According to r2SCAN+rVV10, Na3Ba2EuBiSb2 (Amm2) has an E_above_hull of 6 meV per atom, a cohesive energy Ec of 3.04 eV atom⁻¹, a density ρ of 5.19 g/cm^3 and a formation energy per atom including spin-orbit coupling of -0.996 eV atom⁻¹.